First-principles data

With HSE06+D3(BJ), we obtain for SiGeBi2Se6 (P31m) a calculated band gap E_g of 0.92 eV. With r²SCAN, we obtain for TiPt2Al (Fm-3m) an atomic volume of 15.2 Å³/atom. With LDA, we obtain for InAl3Sb2As2 (Cm) a calculated band gap E_g of 0.00 eV. With GGA-PBEsol, we obtain for Hf3NbCN3 (Pm-3m) (remark: without LO-TO splitting) a highest optical phonon frequency at Γ of 599 cm⁻¹.